Simulation summary

Formula; Symmetry; Method; Result
As3GeN4Sr12; Pm; r²SCAN; "density 4.40 g/cm³; energy above competing phases 18 meV/atom; cohesive energy 3.64 eV/atom; states at Fermi level 0.40 per eV per atom"
FMgO4Tc; C2/c; r2SCAN+rVV10; "density 3.44 g/cm³; energy above competing phases 41 meV/atom; cohesive energy 5.18 eV/atom"
CuInMo2O8; C2/m; r²SCAN; "density 4.34 g/cm³; energy above competing phases 38 meV/atom; cohesive energy 5.17 eV/atom"
Al2Li2Mg2N6Sr3; Cm; r²SCAN; "density 3.87 g/cm³; energy above competing phases 35 meV/atom; cohesive energy 4.20 eV/atom"
CsAgHfSe3; P21/m; r2SCAN+rVV10; "density 6.47 g/cm³; energy above competing phases -17 meV/atom; cohesive energy 4.39 eV/atom"
Co9Ge (cobalt germanide); P2_1/m; r²SCAN; "density 9.13 g/cm³; energy above competing phases 74 meV/atom; cohesive energy 4.59 eV/atom; states at Fermi level 0.78 per eV per atom"
Ac2S7Si2; P2_1/c; r²SCAN; "density 4.58 g/cm³; energy above competing phases 10 meV/atom; cohesive energy 5.00 eV/atom"
CaPbMgTe3 (calcium lead magnesium telluride); C2/m; r²SCAN; "density 5.78 g/cm³; energy above competing phases 55 meV/atom; cohesive energy 3.34 eV/atom"